Simulation summary

| compound | symmetry | functional | λ at the reflectance dip [nm] | reflectivity at the bottom of the spectral dip [%] |
|---|---|---|---|---|
| Pt2RhGa | P4/mmm | r2SCAN | 650 | 54 |
| tetragonal BaIr2Sn2 | I4/mmm, #139 | r2SCAN | 720 | 46 |
| rhombohedral Sc2PtZn16 | R3m, #160 | r2SCAN | 500 | 52 |
| monoclinic Nb2NiTe2Se4 | C2/m, #12 | r2SCAN+rVV10 | 520 | 33 |
| hexagonal Ti4C2SbAs | P-6m2, #187 | r2SCAN | 470 | 38 |
| rhombohedral Sc8P3Se4S | R-3m, #166 | r2SCAN | 570 | 22 |
| TaVGaC | P63mc | r2SCAN | 630 | 44 |
| tetragonal Cu5ZnAl2 | I4/mmm, #139 | r2SCAN | 570 | 45 |
| orthorhombic MgAlB4 | Immm, #71 | r2SCAN | 610 | 47 |
| tetragonal Ca2Cu4GeP3 | P-4m2, #115 | r2SCAN | 520 | 34 |
| LaMg2In2 | P4/nmm | r2SCAN | 390 | 54 |
| hexagonal EuIn2 | P6_3/mmc, #194 | r2SCAN | 420 | 56 |
| tetragonal Hf2RhCu3 | P4mm, #99 | r2SCAN | 720 | 42 |
| Mg3NiAl3Ge2 | P-62m | r2SCAN | 500 | 57 |
| hexagonal La2IrGe3 | P6/mmm, #191 | r2SCAN | 420 | 41 |
| orthorhombic PtCu5Zn6 | Immm, #71 | r2SCAN | 470 | 44 |
| hexagonal Sc3NiAl3Sn2 | P-62m, #189 | r2SCAN | 560 | 46 |
| B20 RhSi | P213 | r2SCAN | 670 | 35 |
| tetragonal RhPd2Bi | P4/mmm, #123 | r2SCAN | 670 | 61 |
| ZrPtAuZn | F-43m | r2SCAN | 450 | 35 |
| tetragonal HfPd2Cu | P4/mmm, #123 | r2SCAN | 420 | 38 |
| RhPdAs | F-43m | r2SCAN | 420 | 37 |
| La3Pt8Sn | R3m | r2SCAN | 740 | 50 |
| orthorhombic YCoAl3 | Pnma, #62 | r2SCAN | 630 | 41 |